theta-Al2O3, complex of a F-for-O substitution and a F-for-O substitution, charge -1, spin 1/2, on the O site with 3 Al at a mean 1.83 Å and the O site with 3 Al at a mean 1.79 Å, about C1 symmetry, nucleus: Al with 5 O at 1.88 to 2.04 Å, 2.86 Å from the atom with the most spin | PBEsol on HSE06 geometries | ²⁷Al nuclear quadrupole coupling constant (NQCC) -3.82 MHz | integrated spin magnetization in the atom's Voronoi volume 0.216 electrons
wurtzite AlN [P63mc], Mo on Al's site, charge -1, spin 2, about C1 symmetry, nucleus: Al with 4 N at 1.82 to 1.91 Å, 3.21 Å from the atom with the most spin | hybrid DFT (HSE06) | ²⁷Al nuclear quadrupole coupling constant (NQCC) -5.06 MHz | asymmetry parameter of the electric-field-gradient (EFG) tensor 0.31 | integrated spin magnetization in the atom's Voronoi volume 0.034 electrons | s-orbital spin population in the atom's PAW sphere 0.003 electrons | spin-up minus spin-down p occupation in the atom's PAW sphere 0.005 electrons | d contribution to the site's PAW-sphere spin magnetisation 0.006 electrons